Simulation summary

formula & system & method & remark & core-level Cl 2p3/2 binding-energy shift (relative to Cl bonded to Hf in gaseous HfCp2Cl2) [eV] & initial-state part of the Cl 2p3/2 shift (relative to Cl bonded to Hf in gaseous HfCp2Cl2) [eV] & final-state (screening) part of the Cl 2p3/2 shift (relative to Cl bonded to Hf in gaseous HfCp2Cl2) [eV] \\
\hline
OH-terminated amorphous SiO$_{2}$ (4.1 OH nm⁻²) & Cl atom (in a molecule with no bond to the surface; bonded to Hf; accepting 2 H bonds from O) of intact adsorbed HfCp2Cl2, adsorbed at a surface density of 0.69 × 10¹⁴ per cm² & r2SCAN ΔSCF on r2SCAN+rVV10 geometries & not checked against measurements; one small patch, and a learned potential made the glass; the surface is metastable, as it has a lower form & 0.32 & 1.04 & -0.72 \\